Task: estimate the r2SCAN+rVV10 result for cubic Fr₂NbCl₆ [Fm-3m, #225].
Answer: site-projected magnetic moment of Nb 0.64 μ_B

Q: What does r2SCAN+rVV10 give for trigonal RbSrNpBr₆ [P-31c, #163]?
A: The site-projected magnetic moment of Np is 3.76 μ_B.

Task: estimate the r2SCAN+rVV10 result for monoclinic K₂AcPuS₄ [P2/m, #10].
Answer: site-projected magnetic moment of Pu 4.76 μ_B

Q: What does r2SCAN+rVV10 give for orthorhombic Cs₂MnTiTe₄ [Fddd, #70]?
A: The site-projected magnetic moment of Mn is 4.24 μ_B and the site-projected magnetic moment of Ti is 0.28 μ_B.

Q: What does r2SCAN+U+rVV10 give for monoclinic K₃VCl₇ [Cm, #8]?
A: The site-projected magnetic moment of V is 0.99 μ_B.

Q: What does r2SCAN+U give for trigonal MgCoMnF₆ [P-31c, #163]?
A: The site-projected magnetic moment of Co is -2.64 μ_B and the site-projected magnetic moment of Mn is 4.31 μ_B.

Task: estimate the r2SCAN meta-GGA result for orthorhombic Fe₆CoRh₅ [Immm, #71].
Answer: site-projected magnetic moment of Co 2.03 μ_B

Q: What does r2SCAN meta-GGA give for orthorhombic LiNpHfS₄ [Imma, #74]?
A: The site-projected magnetic moment of Np is 3.57 μ_B and the site-projected magnetic moment of Hf is 0.05 μ_B.

Q: What does r2SCAN meta-GGA give for Sr2MgRuO6 [Fm-3m]?
A: The site-projected magnetic moment of Ru is 1.07 μ_B and the site-projected magnetic moment of O is 0.07 μ_B.

Task: estimate the r2SCAN+U result for monoclinic BaMgMnF₇ [P2₁/c, #14].
Answer: site-projected magnetic moment of Mn 3.24 μ_B

Task: estimate the r2SCAN+rVV10 result for Y6CrSb2 [P-62m].
Answer: site-projected magnetic moment of Cr -3.60 μ_B

Task: estimate the r2SCAN+rVV10 result for triclinic CuC₄N₁₀H₁₀Cl₂ [P-1, #2].
Answer: site-projected magnetic moment of Cu 0.62 μ_B and site-projected magnetic moment of Cl 0.10 μ_B

Task: estimate the r2SCAN meta-GGA result for rhombohedral Ba₂CaBiO₆ [R-3, #148].
Answer: site-projected magnetic moment of O 0.16 μ_B

Q: What does r2SCAN+U+rVV10 give for monoclinic RbMgVBr₆ [C2, #5]?
A: The site-projected magnetic moment of V is 1.85 μ_B.

Q: What does r2SCAN meta-GGA give for orthorhombic TiAu₄In [Pmmm, #47]?
A: The site-projected magnetic moment of Ti is 0.65 μ_B.

Q: What does r2SCAN+U give for monoclinic Bi₂NiCoO₆ [P2₁/c, #14]?
A: The site-projected magnetic moment of Ni is 1.63 μ_B.